Computed values

RPBE on rescaled r2SCAN geometries gives (100) cleavage through a layer of substitutional Zn on Mo sites in molybdenum (No. 229) (2.52 Zn per nm² or 1 per 4 primitive cells of the plane, neutral cell, cut between atomic planes 1.58 Å apart) (remark: the same calculation in r2SCAN missed its lab check; may be of another magnetic state) an E_seg per Zn atom (bulk → relaxed cleavage surface, negative values weaken cohesion) of -1.92 eV and a relative change in relaxed W_sep vs. the pure crystal of -12.8 %.
RPBE on rescaled r2SCAN geometries predicts that (111) cleavage through a layer of substitutional Zn on Rh sites in rhodium (No. 225) (4.0 Zn per nm² or 1 per 4 primitive cells of the plane, neutral cell, cut between atomic planes 2.19 Å apart) (remark: the same calculation in r2SCAN missed its lab check; may be of another magnetic state) has an E_seg per Zn atom (bulk → relaxed cleavage surface, negative values weaken cohesion) of -0.38 eV and a relative change in relaxed W_sep vs. the pure crystal of -6.4 %.